DFT results

r²SCAN+rVV10 run on Cs2Sn(NH2)6 [P-3], self-trapped hole finished: activation energy for hopping = 0.20 eV